| Crystal | System | Theory | Remark | Result |
|---|---|---|---|---|
| α-cristobalite SiO2(101) surface with 4.9 single silanol groups/nm² | reaction O-W(NtBu)2(NMe2)* + NH2 → O-W(NtBu)2(NMeCH2)* + NH3 (hydrogen abstraction by a radical; following O-H* + W(NtBu)2(NMe2)2 → O-W(NtBu)2(NMe2)* + HNMe2; the grafted W is bonded to one O of the surface), 1.63 nm² cell | r²SCAN+rVV10 | - | vacuum-referenced highest occupied level of the reacted slab once any volatile product has desorbed -4.14 eV; E_LUMO − E_vac of the slab after reaction, with any gaseous byproduct removed -2.60 eV; shift in the cell's dipole toward the vacuum after the step and purge of any gaseous product, referenced to the pre-step surface 0.07 e Å |
| otherwise clean Si(001)-(2×1) | reaction AlCl2* → AlCl* + Cl* (decomposition of an adsorbed fragment; the group's Cl moves to a surface Si atom that is three or more bonds from its site) at neighbouring atoms of two dimers in one row (Si-AlCl2 and Si-Cl), 2.36 nm² cell | r²SCAN+rVV10 | its k-points omit Γ, so the gap may be too wide; the surface rearranged as it relaxed | E_HOMO (slab, vs. vacuum, before reaction) -5.60 eV; vacuum-aligned lowest empty level of the slab before the surface reaction -5.03 eV |